Calculated properties

r2SCAN predicts that Cs3PS4 [Pnma, orthorhombic] has a theoretical density of 3.39 g/cc, a decomposition energy ΔE_d (compound minus competing phases) of -79 meV/atom and a cohesive energy of 3.38 eV per atom.
r2SCAN gives Ge2N2Ti3 [P63/mmc, hexagonal] a magnetization M of 0.0 μ_B/atom.